Computed values

r2SCAN+SOC run on hexagonal WTaS2Se2 in P-6m2 finished: density of states N(E) averaged over approximately E_F ± 0.4 eV = 0.349 states/eV per atom